Crystal; Symmetry; Case; Functional; Remark; Result
orthorhombic Pt2NiCu5 intermetallic; Pbam; neutral Cu vacancy (site 2 of 3), calculated in a cell of 32 atoms; vdW-DF2; -; density of electronic states g(E) within roughly 0.4 eV on either side of the Fermi level 0.753 states/eV per atom
tetragonal ScV4Al8 intermetallic; I4/mmm; neutral Al vacancy (12-fold site), calculated in a cell of 26 atoms; r2SCAN+rVV10; -; density of electronic states g(E) within roughly 0.4 eV on either side of the Fermi level 0.700 states/eV per atom
trigonal cobalt aluminum silicide CoAl6Si2; P31m; substitutional In on the Si site, 1-in-12 replacement; rMS-RPBEl; doubtful: it includes the strain energy of another functional's geometry; energy of substitution 0.75 eV
monoclinic Mg2CdHgSeTe3; Pm; -; vdW-DF3-opt2; -; "harmonic mean of the directional hole effective masses 0.333 m0; mixing enthalpy with respect to Pm Mg2Cd2SeTe3 and Pm Mg2Hg2SeTe3 0.357 meV/atom"
orthorhombic cerium gallium oxide CeGaO3; Pnma; -; DFT (r2SCAN); -; theoretical band gap Eg 0.85 eV
AuAgSb; F-43m; (110) surface, 9.1 Å film; MGGAC; doubtful; density of electronic states g(E) within roughly 0.2 eV on either side of the Fermi level 0.381 states/eV per atom
WRu4Al3; I4/mmm; -; DFT-PBEsol; without LO-TO splitting; highest-frequency Γ mode without LO–TO splitting 374 cm^-1
rock-salt TaC; Fm-3m; Cu substituting for Ta, 1 in 16; DFT (r2SCAN); -; density of electronic states g(E) within roughly 0.4 eV on either side of the Fermi level 0.317 states/eV per atom
tetragonal cadmium mercury zinc sulfide Cd2Hg2ZnS5; I-4m2; (100)-oriented surface, slab thickness = 8.1 Å; DFT (r2SCAN); -; CBM depth below vacuum 4.45 eV
RbNa2TaSe4; I-42m; -; hybrid DFT (HSE06); -; "lattice parameter a 7.569 angstrom; c 9.069 angstrom; density 4.016 g/cm^3; avg. NN distance rNN 2.683 angstrom; minimum nearest-neighbour distance 2.400 angstrom"
RhNi4Al5; P4/mmm; (110) surface, 4.1 Å film; hybrid DFT (HSE06); -; theoretical band gap Eg 0.00 eV
orthorhombic SrSO2; Aea2; -; DFT-PBEsol; -; "harmonic mean of the directional hole effective masses 1.692 m0; Hill-averaged shear modulus GH 17.13 GPa; E_VRH 46.83 GPa; highest Γ-point phonon frequency of the simulation cell 805.5 cm^-1; ν (Hill average) 0.367; aggregate compressional wave velocity VP 4.552 km/s"